Y$_{3}$Sn$_{7}$ (1 0 0) (#65) (8.7 Å film) was studied in HSE06, where its vacuum work function equals 3.91 eV.

The (101) surface of U2BiN2 (I4/mmm) (3.7 Å film) was studied in LDA, where its vacuum work function equals 2.82 eV.

Within PBEsol, Au$_{2}$AgCuIn (11-20) (#160) (5.9 Å film) is found to have a vacuum work function of 4.48 eV.

Within r2SCAN+rVV10, the (110) surface of CoPt4Ni (P4/mmm) (7.7 Å film) is found to have a vacuum work function of 5.33 eV.

Within HSE06, the (11-20) surface of Pd2AsTe (P-6m2) (7.9 Å film) is found to have a vacuum work function of 4.92 eV.

Within r²SCAN, V$_{4}$WIr$_{5}$ (1 1 0) (#123) (3.9 Å film) is found to have a vacuum work function of 4.70 eV.

Within HSE06, Ta$_{5}$Cu$_{4}$Ge$_{4}$ (1 0 1) (#87) (6.9 Å film) is found to have a vacuum work function of 4.28 eV.

RbIrPoO$_{6}$ (11-20) (#149) (5.5 Å film) was studied in LDA, where its vacuum work function equals 5.84 eV.